Simulation summary

hydroxylated α-Al2O3(0001) termination with 15.3 μ-OH/nm², Al atom (in a molecule with no bond to the surface; bonded to 3 C) of intact adsorbed Al2Me6, coverage 0.73 × 10¹⁴ cm⁻² by r2SCAN ΔSCF on r2SCAN+rVV10 geometries (remark: not checked against measurements; partly dissociated, with a bond stretched by over 18%) -> core-level Al 2p3/2 binding-energy shift (relative to Al bonded to 4 C in gaseous Al2Me6) -2.13 eV, initial-state part of the Al 2p3/2 shift (relative to Al bonded to 4 C in gaseous Al2Me6) -1.41 eV, final-state (screening) part of the Al 2p3/2 shift (relative to Al bonded to 4 C in gaseous Al2Me6) -0.72 eV